First-principles data

Calculations on interstitial Au in zinc-blende GaAs in F-43m (charge +1, atom: Au with 3 Ga at 2.54 to 2.56 Å and 3 As at 2.55 Å, part of the defect) with r2SCAN ΔSCF (remark: such values missed their lab check, which had only other elements; one k-point can split like atoms by about 0.3 eV; the frozen core may make Au's shifts too large) yield an Au 4f XPS chemical shift vs. Au on the Ga site (q = -2) of 2.39 eV, an Au 4f BE shift due to initial-state effects, relative to the Au-on-Ga defect at q = -2 of 2.21 eV and a final-state screening term in ΔEB(Au 4f) relative to Au_Ga(q = -2) of 0.18 eV.